Ni6Au2Sn7Pb5 in Pm / HSE06 (remark: doubtful: it includes the strain energy of another functional's geometry) / energy of mixing from Ni3AuSn6 and Ni3AuPb6 in the R-3m structure 17.61 meV/atom
InGaTe3 in Cc, (010)-oriented surface, 19.2 Å film / r2SCAN / surface energy 0.29 J/m2
h-ditungsten trinitride, As substituting for N (AsN) (3-fold site), 1 in 24 / r²SCAN+rVV10 / density of states within about 0.4 eV of the Fermi level 0.300 states/eV per atom
RbNaCuP in P21/m / PBEsol / mean distance from Rb to its 14 nearest neighbours 3.611 Å